Computed values

Within HSE06 on r2SCAN+rVV10 geometries, a 6-layer stack of BN in Ab Bc Ab Bc Ca Bc stacking (sites labeled bottom to top, uppercase for anions and lowercase for cations) (remark: not checked against measurements) is found to have a share of the valence band maximum on layer 6 from the bottom of 0.00 %, a conduction band minimum relative to the vacuum above (at M) of -0.994 eV, a share of the conduction band minimum on layer 1 from the bottom of 0.00 %, a share of the conduction band minimum on layer 2 from the bottom of 4 %, a share of the conduction band minimum on layer 3 from the bottom of 15 % and a share of the conduction band minimum on layer 4 from the bottom of 28 %.